[HSE06 on r²SCAN geometries] amorphous InGaZnO4 with a low mass density of 4.75 g cm⁻³, O atom (bonded to 1 In, 1 Ga and 2 Zn; 3.11 Å from the defect) at interstitial H (charge -1; as H on metal; nearest metals Zn at 1.6 Å, In at 2.1 Å, Zn at 2.1 Å, Ga at 3.0 Å and In at 3.2 Å) (remark: such values missed their lab check; a learned potential made the glass; usually not the lowest form at this charge): NQCC C_Q for ¹⁷O = -2.98 MHz